Computed values

hexagonal BN, pair made of a N vacancy and Si at the B position, at the measured lattice, charge +1, spin 1/2, about C2 symmetry, nucleus: B with 3 N at 1.43 to 1.44 Å, 2.45 Å from the atom with the most spin, mean of 2 alike; DD-PBE0 on HSE06 geometries; isotropic ¹¹B hyperfine coupling a: 13.8 MHz; axial ¹¹B hyperfine coupling b (A∥ = a + 2b): 1.82 MHz; quadrupole coupling eQVzz/h of ¹¹B: 3.74 MHz; net spin on the atom (in its Voronoi cell): 0.012 electrons
4H-SiC [P63mc], B on C's site next to Sc on Si's site, 4H polytype, charge -1, spin 1/2, on the hexagonal site of C and the quasi-cubic site of Si, about Cs symmetry, nucleus: B with 3 Si at 1.90 to 1.91 Å and 1 Sc at 2.15 Å, part of the defect and with the most spin; HSE06 (remark: in a test radical the isotropic part was over 25% off the all-electron value); isotropic ¹¹B hyperfine coupling a: 42.5 MHz; axial ¹¹B hyperfine coupling b (A∥ = a + 2b): 36.5 MHz
beta-Si$_{3}$N$_{4}$, pair made of Mg at the Si position and B at the Si position, charge 0, spin 1/2, about C1 symmetry, nucleus: B with 3 N at 1.48 to 1.50 Å, part of the defect, 2.75 Å from the atom with the most spin; r2SCAN on HSE06 geometries (remark: in a test radical the isotropic part was over 25% off the all-electron value); isotropic ¹¹B hyperfine coupling a: -0.10 MHz; axial ¹¹B hyperfine coupling b (A∥ = a + 2b): 0.77 MHz